DFT (LDA) predicts that ML TaOBr2 (structure type: NbOI2) (structure relaxed starting from a polar configuration) (remark: the same calculation in r2SCAN+rVV10 missed its lab check; it has no polar well) has a polar displacement of the metals along the metal-oxygen chain axis of 0.000 Å.